Simulation summary

PBEsol+DMFT gives Rb2CrCl2Br2 (space group I4/mmm, #139) a largest screened d-shell local moment in the paramagnetic phase of 3.935 Bohr magnetons and a max. d-shell μ_inst of 3.998 Bohr magnetons.
PBEsol+DMFT gives Mn2FeAs (space group F-43m) (-0.5% uniaxial strain along [111]) a largest screened d-shell local moment in the paramagnetic phase of 2.783 Bohr magnetons and a max. d-shell μ_inst of 3.085 Bohr magnetons.
PBEsol+DMFT predicts that InFeIr2 (space group Fm-3m, #225) has a largest screened d-shell local moment in the paramagnetic phase of 2.965 Bohr magnetons and a max. d-shell μ_inst of 3.091 Bohr magnetons.
PBEsol+DMFT gives Sc4TaTiCo6 (space group I4/mmm, #139) a largest screened d-shell local moment in the paramagnetic phase of 0.389 Bohr magnetons, a max. d-shell μ_inst of 1.602 Bohr magnetons and an effective mass enhancement of 1.625.
PBEsol+DMFT predicts that CoPdNi4 (space group C2/m, #12) (-1.5% [100] uniaxial strain) has a largest screened d-shell local moment in the paramagnetic phase of 1.497 Bohr magnetons, a max. d-shell μ_inst of 1.836 Bohr magnetons and an effective mass enhancement of 2.977.
PBEsol+DMFT gives MnPdP (space group P4/nmm, #129) a largest screened d-shell local moment in the paramagnetic phase of 2.775 Bohr magnetons and a max. d-shell μ_inst of 3.113 Bohr magnetons.
PBEsol+DMFT gives PtPd2In (space group P4/mmm, #123) a largest screened d-shell local moment in the paramagnetic phase of 0.038 Bohr magnetons, a max. d-shell μ_inst of 0.713 Bohr magnetons and an effective mass enhancement of 1.033.
PBEsol+DMFT gives Mn6In2N (space group P4/mmm, #123) a largest screened d-shell local moment in the paramagnetic phase of 3.593 Bohr magnetons and a max. d-shell μ_inst of 3.725 Bohr magnetons.
PBEsol+DMFT predicts that BaCrS2 (space group P4/nmm, #129) has a largest screened d-shell local moment in the paramagnetic phase of 3.739 Bohr magnetons and a max. d-shell μ_inst of 3.888 Bohr magnetons.
PBEsol+DMFT gives ZnV2Se4 (space group C2/m) a largest screened d-shell local moment in the paramagnetic phase of 0.862 Bohr magnetons, a max. d-shell μ_inst of 2.012 Bohr magnetons and an effective mass enhancement of 1.981.
PBEsol+DMFT predicts that SnMoSSe3 (space group Pm, #6) has a largest screened d-shell local moment in the paramagnetic phase of 0.376 Bohr magnetons, a max. d-shell μ_inst of 1.871 Bohr magnetons and an effective mass enhancement of 1.222.
PBEsol+DMFT gives Y5NiTe4 (space group I4/m, #87) a largest screened d-shell local moment in the paramagnetic phase of 0.026 Bohr magnetons, a max. d-shell μ_inst of 1.033 Bohr magnetons and an effective mass enhancement of 1.016.